Within HSE03, Cu substituting for Zn in Sc2RuZn4 (P4/nmm) (1 in 16) is found to have a DOS near E_F (about ±0.4 eV) of 0.313 states/eV per atom.

CuSnBaSe3 (P21/m, monoclinic) was studied in v2-sregTM, where its DOS near E_F (about ±0.4 eV) equals 0.447 states/eV per atom.

A neutral Te monovacancy (V_{Te}) (site 5 of 8) in Hg2Cd5MgTe8 (Pm, monoclinic) (vs. pure elements, 32 atoms/cell) was studied in HSE06 (remark: doubtful: it includes the strain energy of another functional's geometry), where its E_f equals -0.08 eV.

A thin film exposing the (100) face of NbNaK2Se4 (film thickness ~12 Å, plane indexed on the ordered lattice, Te replacing the outermost Se atoms) was studied in TM, where its ionization energy equals 5.65 eV.